1. MgSnVO$_{3}$F$_{3}$ (space group Pca2$_{1}$, #29): Boltzmann equation in the hybrid HSE06 proportion of lattice thermal conductivity due to interband phonon tunnelling at 300 K (Boltzmann transport, HSE06) 8.83 %, HSE06 average phonon linewidth-to-frequency ratio at 300 K 1.2 %
2. Ga$_{2}$GeO$_{5}$ (space group P2/m, #10): Boltzmann equation in the hybrid HSE06 proportion of lattice thermal conductivity due to interband phonon tunnelling at 300 K (Boltzmann transport, HSE06) 4.66 %, κ$_{L}$,max/κ$_{L}$,min (HSE06, 300 K) 3.1, lowest principal lattice thermal conductivity κ$_{lat}$ at T = 300 K with the HSE06 hybrid functional 7.16 W m-1 K-1, HSE06 average phonon linewidth-to-frequency ratio at 300 K 1.3 %, mean phonon thermal conductivity at 300 K from Boltzmann transport with the HSE06 hybrid functional 12.85 W m-1 K-1
3. ordered MgSe$_{0.2}$S$_{0.8}$ (space group I4/mmm, #139): Boltzmann equation in the hybrid HSE06 proportion of lattice thermal conductivity due to interband phonon tunnelling at 300 K (Boltzmann transport, HSE06) 6.69 %, κ$_{L}$,max/κ$_{L}$,min at 300 K (HSE06, BTE) 1.48, lowest principal lattice thermal conductivity κ$_{lat}$ at T = 300 K with the HSE06 hybrid functional 5.30 W m-1 K-1, mean frequency-normalised phonon linewidth at 300 K from HSE06 Boltzmann transport 2.37 %, mean phonon thermal conductivity at 300 K from Boltzmann transport with the HSE06 hybrid functional 7.03 W m-1 K-1
4. gamma-BiB$_{3}$O$_{6}$ (space group P2$_{1}$/c, #14): Boltzmann equation in the hybrid HSE06 proportion of lattice thermal conductivity due to interband phonon tunnelling at 300 K (Boltzmann transport, HSE06) 14.18 %, mean frequency-normalised phonon linewidth at 300 K from HSE06 Boltzmann transport 1.49 %, κ$_{l}$,avg (HSE06, T = 300 K) 4 W m-1 K-1
5. ScGa$_{2}$RhO$_{6}$ (space group P2$_{1}$/m, #11): Boltzmann equation in the hybrid HSE06 proportion of lattice thermal conductivity due to interband phonon tunnelling at 300 K (Boltzmann transport, HSE06) 1.15 %, κ$_{L}$,max/κ$_{L}$,min at 300 K (HSE06, BTE) 3.01, smallest principal value of the HSE06 BTE lattice thermal conductivity tensor at 300 K 14.71 W m-1 K-1, mean frequency-normalised phonon linewidth at 300 K from HSE06 Boltzmann transport 0.73 %, κ$_{l}$,avg (HSE06, T = 300 K) 26.9 W m-1 K-1
6. AgAl3As2Se2 (space group P-4m2): Boltzmann equation in the hybrid HSE06 proportion of lattice thermal conductivity due to interband phonon tunnelling at 300 K (Boltzmann transport, HSE06) 3.46 %, κ$_{L}$,max/κ$_{L}$,min at 300 K (HSE06, BTE) 3.13, smallest principal value of the HSE06 BTE lattice thermal conductivity tensor at 300 K 1.33 W m-1 K-1, mean frequency-normalised phonon linewidth at 300 K from HSE06 Boltzmann transport 2.24 %, κ$_{l}$,avg (HSE06, T = 300 K) 3.2 W m-1 K-1
7. alpha-BiNbO$_{4}$: Boltzmann equation in the hybrid HSE06 proportion of lattice thermal conductivity due to interband phonon tunnelling at 300 K (Boltzmann transport, HSE06) 17.92 %, κ$_{L}$,max/κ$_{L}$,min at 300 K (HSE06, BTE) 1.32, smallest principal value of the HSE06 BTE lattice thermal conductivity tensor at 300 K 2.50 W m-1 K-1, mean frequency-normalised phonon linewidth at 300 K from HSE06 Boltzmann transport 3.00 %, κ$_{l}$,avg (HSE06, T = 300 K) 2.9 W m-1 K-1
8. arsenopyrite-type RuAsS: Boltzmann equation in the hybrid HSE06 proportion of lattice thermal conductivity due to interband phonon tunnelling at 300 K (Boltzmann transport, HSE06) 0.29 %, κ$_{L}$,max/κ$_{L}$,min at 300 K (HSE06, BTE) 1.24, smallest principal value of the HSE06 BTE lattice thermal conductivity tensor at 300 K 39.03 W m-1 K-1, mean frequency-normalised phonon linewidth at 300 K from HSE06 Boltzmann transport 0.24 %, κ$_{l}$,avg (HSE06, T = 300 K) 43.0 W m-1 K-1